Computed values

r²SCAN with spin–orbit coupling gives tetragonal Y2MnPt3Si4 [P-4m2] an orbital moments (spins along a, Mn) of 0.044 μB and an orbital moments (spins along b, Mn) of 0.041 μB.
r2SCAN predicts that tetragonal La2Ag3AuSn4 [P-4m2] has a quadrupole coupling size (Au) of 101 MHz and a highest NQR line (Au) of 50.3 MHz.
r2SCAN gives LaAuAl4 [Cmcm] a quadrupole coupling size (Au) of 38.4 MHz and a highest NQR line (Au) of 19.4 MHz.
r2SCAN predicts that NiPd6Zn [P4/mmm] has an energy above hull of 39 meV/atom, a states at Fermi level of 0.92 per eV per atom and an unenhanced Sommerfeld coefficient of 17.36 mJ/(mol K²).
r2SCAN gives hexagonal Mg2IrSi [P6_3/mmc] a daylight through a 10 nm film of 30 %.
r2SCAN predicts that YCuAuGe2 [I-4m2] has a field gradient Vzz (Au) of -7.09 ×10²¹ V/m², a field gradient's asymmetry (Au) of 0.00, a quadrupole coupling size (Au) of 93.8 MHz and a highest NQR line (Au) of 46.9 MHz.
r2SCAN gives Zr-W-Y glass (32 at.% W and 15 at.% Y, balance Zr) (remark: a learned potential made the glass; the density missed its lab check) a mean coordination by solid-angle shells of 12.361 and a mean bond length by solid-angle shells of 3.157 Å.
r²SCAN with spin–orbit coupling gives Ge2Sb2Se5 [P-3m1] (remark: The undoped crystal's own electrons and holes change the coefficient by 10 μV/K or more up to 10²⁰ per cm³ at 300 K, up to 10²⁰ at 600 K and up to 10²⁰ at 900 K, and the second set's often at heavier doping and lower temperature too. Those values, of which some even have their sign reversed, hang on the overlap, and on giving electrons and holes the same relaxation time. r2SCAN can close a real gap. HSE06 gives these bands no gap) a undoped Seebeck coefficient with scattering by density of states (300 K) of -3 μV/K.
r2SCAN gives CuAu-ordered CuInS2 [P-4m2] a hole polaron mass of 1.0 m_e.
r²SCAN+U gives serrabrancaite (MnPO4·H2O) a rms displacement at 298 K (Mn, a) of 0.071 Å, a rms displacement at 298 K (Mn, b) of 0.072 Å, a rms displacement at 298 K (Mn, c) of 0.070 Å, a rms displacement at 298 K (H, a) of 0.158 Å, a rms displacement at 298 K (H, b) of 0.158 Å and a rms displacement at 298 K (H, c) of 0.158 Å.
r²SCAN with spin–orbit coupling gives Tl2ReBr6 [Fm-3m] an orbital moments (spins along c, Re) of -0.052 μB, an orbital moments (spins along c, Br) of 0.010 μB, an orbital moments (spins along a, Re) of -0.050 μB and an orbital moments (spins along a, Br) of 0.009 μB.
r²SCAN with spin–orbit coupling predicts that rhombohedral SnVS2 [R-3m] has a magnetic anisotropy constant of 0.0030 MJ/m³ and a magnetic anisotropy energy of 0.0015 meV per magnetic atom.
r²SCAN with spin–orbit coupling predicts that cubic NiPdPtIn [F-43m] has a magnetic anisotropy constant of -0.96 MJ/m³ and a magnetic anisotropy energy of -0.36 meV per magnetic atom.
r2SCAN gives hexagonal Sr2CaAu6 [P6/mmm] a field gradient Vzz (Au) of 26.0 ×10²¹ V/m², a field gradient's asymmetry (Au) of 0.14, a quadrupole coupling size (Au) of 343 MHz and a highest NQR line (Au) of 172 MHz.
r²SCAN with HSE06 band edges gives interstitial O in orthorhombic LiTaO3 [Pnma] (remark: further charges may be stable) a transition level above valence band (+2/0) of 1.09 eV and a transition level below conduction band (+2/0) of 3.15 eV.
r2SCAN predicts that Sr3Ir4Sn4 [I-43m] has a quadrupole coupling size (Ir) of 88.7 MHz and a highest NQR line (Ir) of 44.3 MHz.
r²SCAN with HSE06 band edges gives interstitial Al in orthorhombic GaAl4P5 [Imm2] (remark: further charges may be stable) a transition level above valence band (+3/+1) of 0.85 eV and a transition level below conduction band (+3/+1) of 1.43 eV.
r2SCAN predicts that Mn2Ir6B [Fm-3m] has a quadrupole coupling size (Ir) of 262 MHz and a highest NQR line (Ir) of 131 MHz.
HSE06 with spin–orbit coupling gives tetragonal Ca4BiAsO [I4mm] a undoped Seebeck coefficient (a, 600 K) of -1 μV/K and a undoped Seebeck coefficient (a, 900 K) of -17 μV/K.
r²SCAN with HSE06 band edges gives F substituting for S in orthorhombic Y4N2S3 [Pnnm] (Wyckoff position 4g (0.3, 0.8, 0), chemical potential limit giving the lowest defect formation energy) (remark: further charges may be stable) a formation energy with Fermi level in mid gap of 0.19 eV.
HSE06 gives an interstitial Ni atom in amorphous La2O3 (remark: this method missed its lab check; a learned potential made the glass) a standard deviation over sites of the vertical level above valence band (charge +3 to +2) of 0.23 eV, a standard deviation over sites of the vertical level above valence band (charge +2 to +1) of 0.11 eV, a standard deviation over sites of the vertical level above valence band (charge +1 to +2) of 0.32 eV and a standard deviation over sites of the vertical level above valence band (charge 0 to +1) of 0.17 eV.
HSE06 with spin–orbit coupling predicts that conduction-band electrons in hexagonal W3MoSe4S4 [P-6m2] has a highest power factor over relaxation time (with a coefficient of at least 100 microvolt per K, 600 K) of 18 ×10¹⁰ W/(m K² s) and a highest power factor over relaxation time (with a coefficient of at least 100 microvolt per K, 900 K) of 36 ×10¹⁰ W/(m K² s).
r²SCAN with spin–orbit coupling predicts that orthorhombic MnInCrS4 [Imma] has an orbital moments (spins along a, Mn) of 0.005 μB, an orbital moments (spins along a, Cr) of -0.018 μB, an orbital moments (spins along b, Mn) of 0.005 μB and an orbital moments (spins along b, Cr) of -0.018 μB.
r²SCAN with spin–orbit coupling predicts that mobile holes (h⁺) in rhombohedral SbAsTeSe2 [R3m] (remark: The undoped crystal's own electrons and holes change the coefficient by 10 μV/K or more up to 10¹⁹ per cm³ at 600 K and up to 10²⁰ at 900 K, and the second set's often at heavier doping and lower temperature too. Those values hang on the gap, and on giving electrons and holes the same relaxation time. r2SCAN usually makes a gap too narrow. HSE06 gives these bands a gap of 0.32 eV) has a highest power factor over relaxation time (900 K) of 87 ×10¹⁰ W/(m K² s).